{"compound": "Cs3RbOI2", "space_group": "#71", "system": "biaxial ε∥ = +1%, (001) plane", "method": "DFT-LDA", "calculated smallest direct gap [eV]": 0.781}
{"compound": "Au2ScInS4", "space_group": "#17", "method": "optPBE-vdW", "mean electron effective mass [electron masses]": 1.12}
{"compound": "Sr2SnSb2", "space_group": "#36", "method": "r²SCAN", "bulk modulus [GPa]": 34}
{"compound": "CaHfN2", "space_group": "#74", "system": "C2/m configuration", "method": "PET-OMat-S (machine-learned potential)", "formation energy [eV per atom]": -1.5}
{"compound": "TaRhPtZn", "space_group": "#119", "method": "OFR2", "remark": "doubtful: it includes the strain energy of another functional's geometry", "formation energy [eV per atom]": -0.6}
{"compound": "YAuZn4", "space_group": "F-43m", "method": "WC", "formation energy [eV per atom]": -0.3}
{"compound": "CoIr4Zn", "space_group": "#123", "method": "GGA-PBEsol", "volume [Å³ per atom]": 13}
{"compound": "Eu2InBi5", "space_group": "#139", "method": "r²SCAN", "remark": "not the ground state", "bulk modulus [GPa]": 46}
{"compound": "ZrRuSi", "space_group": "#189", "system": "+2.4% [1-100]/[0001] shear strain", "method": "GGA-PBEsol", "reflectance at 589 nm [%]": 56.06, "refractive index at 589 nm": 4.179, "extinction coefficient at 589 nm": 3.349, "refractive index at 193 nm": 1.968, "extinction coefficient at 193 nm": 1.848}
{"compound": "ordered GdTa0.5Nb0.5O4", "space_group": "#3", "method": "PBEsol+SOC", "largest spin moment on one atom [μB]": 6.742, "largest orbital moment on one atom, in size [μB]": 0.015}
{"compound": "Na2Li2TiS2O2", "space_group": "#12", "system": "at p = 12 GPa", "method": "r²SCAN", "median energy of the optical transitions [eV]": 4.766}
{"compound": "Sc2BC2", "space_group": "#139", "system": "biaxial ε∥ = -0.75%, (001) plane", "method": "MACE-MPA-0 (machine-learned potential)", "remark": "without LO-TO splitting", "highest zone-center phonon frequency [cm⁻¹]": 1326}
{"compound": "Pd6BiTe2", "space_group": "I4mm", "method": "HSE", "density of states within about 0.2 eV of the Fermi level [states/eV per atom]": 0.339}
{"compound": "β-Ge3N4", "space_group": "P63/m", "system": "+1% biaxial strain in the (11-20) plane", "method": "MACE-MPA-0+D3(BJ) (machine-learned potential)", "energy relative to the unstrained cell [meV/atom]": 2.075, "mean in-plane stress, positive in tension [GPa]": 2.731}
{"compound": "TaTe2", "space_group": "P-6m2", "method": "BEEF-vdW", "density of states within about 0.4 eV of the Fermi level [states/eV per atom]": 0.724}
{"compound": "Pt3Co4Ge4", "space_group": "P3m1", "method": "PET-OMat-S (machine-learned potential)", "shear modulus (Hill average) [GPa]": 36.32, "Young's modulus (Hill average) [GPa]": 100.9, "elastic constant C11 [GPa]": 233.8, "elastic constant C12 [GPa]": 147.4, "elastic constant C13 [GPa]": 116.9, "elastic constant C33 [GPa]": 168.1}
{"compound": "Rb2TiF5", "space_group": "P4/mmm", "method": "r²SCAN", "net magnetic moment [μB per atom]": 0.1}
{"compound": "Ba3ZrTi2O9", "space_group": "#38", "method": "GW (G0W0 from r2SCAN)", "calculated band gap [eV]": 3.6}
{"compound": "MoBr4", "space_group": "#12", "system": "uniaxial strain ∥ [001]: +1.6%", "method": "HISS", "largest spin moment on one atom [μB]": 0.943}
{"compound": "V2Co4PtGeSi4", "space_group": "I4mm", "method": "GGA-PBEsol", "remark": "doubtful: the cells may be in different spin or electronic states, so their differences needn't come from the stated change", "density of states within about 0.4 eV of the Fermi level [states/eV per atom]": 0.705, "spin polarisation near the Fermi level [%]": 6.14, "largest spin moment on one atom [μB]": 0.365}
{"compound": "CsMg3CdSb3", "space_group": "#25", "method": "MACE-MPA-0 (machine-learned potential)", "remark": "without LO-TO splitting", "highest zone-center phonon frequency [cm⁻¹]": 242}
{"compound": "NpRh2Ge2", "space_group": "I4/mmm", "method": "SevenNet-l3i5 (machine-learned potential)", "formation energy [eV per atom]": -0.5}
{"compound": "Ge2Bi2Se5", "system": "isolated sheet", "method": "mTASK", "mean electron effective mass [electron masses]": 0.15}
{"compound": "Sr2Rh2Pt", "space_group": "Immm", "method": "r²SCAN", "formation energy [eV per atom]": -0.5}